First-principles data

## perovskite KTaO3, (001) film at +1% biaxial strain, space group Amm2
LDA results
remark: not checked against measurements
strain energy with respect to the stress-free structure: 20.0 meV per formula unit
average biaxial stress (+ tensile, − compressive): 4.7 GPa

## anatase TiO2, (101) film at -2% biaxial strain, space group C2/m
LDA results
remark: not checked against measurements
strain energy with respect to the stress-free structure: 24.5 meV per formula unit
average biaxial stress (+ tensile, − compressive): -5.9 GPa

## perovskite compound BaZrO$_{3}$, C2/c film in (110) orientation, strained 0% along both in-plane directions
r²SCAN+rVV10 results
remark: not checked against measurements; its symmetry isn't settled
strain energy with respect to the stress-free structure: 0.1 meV per formula unit
average biaxial stress (+ tensile, − compressive): 0.0 GPa

## Sr$_{3}$Ti$_{2}$O$_{7}$ in the Ruddlesden-Popper structure, (001) film at -3% biaxial strain, space group Ccce
LDA results
remark: not checked against measurements
strain energy with respect to the stress-free structure: 260.4 meV per formula unit
average biaxial stress (+ tensile, − compressive): -8.8 GPa

## rutile TiO$_{2}$ supercell (8 formula units) with 1 Zr substituting for Ti, (110)-oriented film, in-plane lattice constants fixed to those of IrO$_{2}$, space group Cm (No. 8)
PBEsol results
remark: not checked against measurements; for one orientation of the dopants; its symmetry isn't settled
strain energy with respect to the stress-free structure: 110.0 meV per formula unit
average biaxial stress (+ tensile, − compressive): 2.8 GPa
in-plane strain ε$_{a}$ imposed through the basal lattice constant (tensile > 0): -3.49 %
c-parameter misfit strain imposed on the film plane (+ tensile, − compressive): 5.83 %

## perovskite compound SrTiO$_{3}$, (001) film at +0.5% biaxial strain, space group Ima2
PBEsol results
remark: not checked against measurements; its symmetry isn't settled
strain energy with respect to the stress-free structure: 1.4 meV per formula unit
average biaxial stress (+ tensile, − compressive): 0.9 GPa

## rutile TiO2 with 1 Hf for Ti in 8 formula units, (001) film at +2% biaxial strain, space group C2
LDA results
remark: not checked against measurements
strain energy with respect to the stress-free structure: 28.0 meV per formula unit
average biaxial stress (+ tensile, − compressive): 6.7 GPa

## Ca$_{2}$ZrO$_{4}$ in the Ruddlesden-Popper structure, Pbca film, -2% equibiaxial strain in the (001) film plane
LDA results
remark: not checked against measurements
strain energy with respect to the stress-free structure: 69.5 meV per formula unit
average biaxial stress (+ tensile, − compressive): -4.7 GPa

## Al-doped rutile TiO$_{2}$ with 2 Al replacing Ti and 1 O vacancy per 8 formula units, (100) epilayer, +1% biaxial strain, most stable atomic arrangement identified, sp. gr. P1
LDA results
remark: not checked against measurements
strain energy with respect to the stress-free structure: 5.5 meV per formula unit
average biaxial stress (+ tensile, − compressive): 2.9 GPa

## rutile TiO$_{2}$ supercell (8 formula units) with 1 Hf substituting for Ti, (110)-oriented film, in-plane lattice constants fixed to those of SnO$_{2}$, space group Cm (No. 8)
LDA results
remark: not checked against measurements; functionals give different space groups; for one orientation of the dopants
strain energy with respect to the stress-free structure: 236.4 meV per formula unit
average biaxial stress (+ tensile, − compressive): 15.9 GPa
in-plane strain ε$_{a}$ imposed through the basal lattice constant (tensile > 0): 3.01 %
c-parameter misfit strain imposed on the film plane (+ tensile, − compressive): 8.00 %

## perovskite compound LaAlO$_{3}$, pseudomorphic (110) layer, biaxial strain ε$_{∥}$ = -2%, Imma
r²SCAN+rVV10 results
remark: not checked against measurements
strain energy with respect to the stress-free structure: 60.0 meV per formula unit
average biaxial stress (+ tensile, − compressive): -9.6 GPa

## rutile TiO2 with 2 Y for Ti and 1 O vacancy in 8 formula units, lowest arrangement found, (101) film clamped to the lattice of MoO2, space group P1
r²SCAN+rVV10 results
remark: not checked against measurements
strain energy with respect to the stress-free structure: 6.7 meV per formula unit
average biaxial stress (+ tensile, − compressive): 0.2 GPa
in-plane strain ε$_{a}$ imposed through the basal lattice constant (tensile > 0): 2.34 %
c-parameter misfit strain imposed on the film plane (+ tensile, − compressive): -11.35 %

## Ca$_{3}$Zr$_{2}$O$_{7}$ in the Ruddlesden-Popper structure, (001) film at -2% biaxial strain, space group Cmc21
LDA results
remark: not checked against measurements
strain energy with respect to the stress-free structure: 155.7 meV per formula unit
average biaxial stress (+ tensile, − compressive): -6.0 GPa

## perovskite compound NaTaO$_{3}$, P21/m film in (001) orientation, strained +1% along both in-plane directions
r²SCAN+rVV10 results
remark: not checked against measurements
strain energy with respect to the stress-free structure: 12.2 meV per formula unit
average biaxial stress (+ tensile, − compressive): 3.3 GPa

## TiO$_{2}$ (rutile), I$\bar{4}$ film, (001) orientation, in-plane lattice interpolated 25% from unstrained toward WO$_{2}$
r²SCAN+rVV10 results
remark: not checked against measurements; its symmetry isn't settled
strain energy with respect to the stress-free structure: 19.0 meV per formula unit
average biaxial stress (+ tensile, − compressive): 5.4 GPa
ε$_{biaxial}$ (positive in tension): 1.65 %

## perovskite CaZrO3, (001) film at 0% biaxial strain, space group Pnma
LDA results
remark: not checked against measurements
strain energy with respect to the stress-free structure: 0.1 meV per formula unit
average biaxial stress (+ tensile, − compressive): 0.1 GPa

## Sr$_{3}$Ti$_{2}$O$_{7}$ in the Ruddlesden-Popper structure, epitaxial (001) film fully strained on SrRuO$_{3}$, I4/mmm phase
LDA results
remark: not checked against measurements
strain energy with respect to the stress-free structure: 4.5 meV per formula unit
average biaxial stress (+ tensile, − compressive): 1.3 GPa
ε$_{biaxial}$ (positive in tension): 0.38 %

## Ba$_{3}$Zr$_{2}$O$_{7}$ in the Ruddlesden-Popper structure, (001) film at 0% biaxial strain, space group Cmcm
PBEsol results
remark: not checked against measurements; functionals give different space groups
strain energy with respect to the stress-free structure: 0.1 meV per formula unit
average biaxial stress (+ tensile, − compressive): 0.0 GPa

## Al-doped rutile TiO$_{2}$ with 2 Al replacing Ti and 1 O vacancy per 16 formula units, lowest arrangement found, (101) film strained 50% of the way to the lattice of MoO2, space group P1
PBEsol results
remark: not checked against measurements; the rutile cell can't hold a distortion that may lower it; for one orientation of the dopants
strain energy with respect to the stress-free structure: 24.5 meV per formula unit
average biaxial stress (+ tensile, − compressive): 5.7 GPa
in-plane strain ε$_{a}$ imposed through the basal lattice constant (tensile > 0): 2.90 %
c-parameter misfit strain imposed on the film plane (+ tensile, − compressive): -2.72 %

## rutile TiO2, (101) film strained 50% of the way to the lattice of IrO2, space group P21/c
PBEsol results
remark: not checked against measurements
strain energy with respect to the stress-free structure: 2.7 meV per formula unit
average biaxial stress (+ tensile, − compressive): -1.8 GPa
in-plane strain ε$_{a}$ imposed through the basal lattice constant (tensile > 0): -1.31 %
c-parameter misfit strain imposed on the film plane (+ tensile, − compressive): 3.66 %

## Ruddlesden-Popper Sr5Ti4O13, (001) film at 0% biaxial strain, space group Ccce
LDA results
remark: not checked against measurements
strain energy with respect to the stress-free structure: 0.0 meV per formula unit
average biaxial stress (+ tensile, − compressive): 0.0 GPa

## rs-MgO, R$\bar{3}$m film in (111) orientation, strained +1% along both in-plane directions
LDA results
remark: not checked against measurements
strain energy with respect to the stress-free structure: 4.7 meV per formula unit
average biaxial stress (+ tensile, − compressive): 4.1 GPa

## rutile TiO2 with 1 Zr for Ti in 8 formula units, (110) film at -2% biaxial strain, space group Imm2
LDA results
remark: not checked against measurements; for one orientation of the dopants
strain energy with respect to the stress-free structure: 42.6 meV per formula unit
average biaxial stress (+ tensile, − compressive): -11.7 GPa

## TiO$_{2}$ (rutile), C2/c film, (111) orientation, in-plane lattice interpolated 50% from unstrained toward MoO$_{2}$
r²SCAN+rVV10 results
remark: not checked against measurements
strain energy with respect to the stress-free structure: 24.4 meV per formula unit
average biaxial stress (+ tensile, − compressive): 4.8 GPa
in-plane strain ε$_{a}$ imposed through the basal lattice constant (tensile > 0): 2.88 %
c-parameter misfit strain imposed on the film plane (+ tensile, − compressive): -2.88 %

## Al-doped rutile TiO$_{2}$ with 2 Al replacing Ti and 1 O vacancy per 8 formula units, lowest-energy configuration found, (001) film epitaxially strained to RuO$_{2}$, space group Cm
LDA results
remark: not checked against measurements
strain energy with respect to the stress-free structure: 16.5 meV per formula unit
average biaxial stress (+ tensile, − compressive): -5.7 GPa
ε$_{biaxial}$ (positive in tension): -1.63 %

## Ga-doped rutile TiO$_{2}$ with 2 Ga replacing Ti and 1 O vacancy per 8 formula units, (110) film strained to lattice-match MoO$_{2}$, minimum-energy configuration among those sampled, P1 space group
LDA results
remark: not checked against measurements; for one orientation of the dopants
strain energy with respect to the stress-free structure: 184.2 meV per formula unit
average biaxial stress (+ tensile, − compressive): -5.0 GPa
in-plane strain ε$_{a}$ imposed through the basal lattice constant (tensile > 0): 5.82 %
c-parameter misfit strain imposed on the film plane (+ tensile, − compressive): -6.38 %

## Mg-doped rutile TiO$_{2}$ with 1 Mg replacing Ti and 1 O vacancy per 8 formula units, (101) film strained to lattice-match IrO$_{2}$, minimum-energy configuration among those sampled, P1 space group
LDA results
remark: not checked against measurements; for one orientation of the dopants
strain energy with respect to the stress-free structure: 11.5 meV per formula unit
average biaxial stress (+ tensile, − compressive): -3.8 GPa
in-plane strain ε$_{a}$ imposed through the basal lattice constant (tensile > 0): -2.74 %
c-parameter misfit strain imposed on the film plane (+ tensile, − compressive): 6.35 %

## rutile TiO$_{2}$ with 1 Al_Ti and 1 H_i per 8-f.u. cell, (110) film strained to lattice-match IrO$_{2}$, minimum-energy configuration among those sampled, P1 space group
LDA results
remark: not checked against measurements
strain energy with respect to the stress-free structure: 159.7 meV per formula unit
average biaxial stress (+ tensile, − compressive): 8.3 GPa
in-plane strain ε$_{a}$ imposed through the basal lattice constant (tensile > 0): -2.19 %
c-parameter misfit strain imposed on the film plane (+ tensile, − compressive): 7.76 %

## cell of 16 MgO formula units in the NaCl structure with 4 Be substituting for Mg, one quasi-random supercell, (111)-oriented film, -2% epitaxial strain, P1 symmetry
r²SCAN+rVV10 results
remark: not checked against measurements; for one orientation of the dopants
strain energy with respect to the stress-free structure: 14.9 meV per formula unit
average biaxial stress (+ tensile, − compressive): -5.4 GPa

## Y-doped rutile TiO$_{2}$ with 2 Y replacing Ti and 1 O vacancy per 8 formula units, min-energy config. found, (001) film, -2% biaxial strain, SG Imm2
r²SCAN+rVV10 results
remark: not checked against measurements
strain energy with respect to the stress-free structure: 22.3 meV per formula unit
average biaxial stress (+ tensile, − compressive): -5.3 GPa

## TiO$_{2}$ (rutile), (100) film clamped to the lattice of RuO2, space group Pnn2
LDA results
remark: not checked against measurements
strain energy with respect to the stress-free structure: 92.1 meV per formula unit
average biaxial stress (+ tensile, − compressive): 6.3 GPa
in-plane strain ε$_{a}$ imposed through the basal lattice constant (tensile > 0): -2.67 %
c-parameter misfit strain imposed on the film plane (+ tensile, − compressive): 5.42 %

## perovskite compound CaTiO$_{3}$, epitaxial (001) film, misfit strain -3%, Pm symmetry
LDA results
remark: not checked against measurements
strain energy with respect to the stress-free structure: 113.2 meV per formula unit
average biaxial stress (+ tensile, − compressive): -11.3 GPa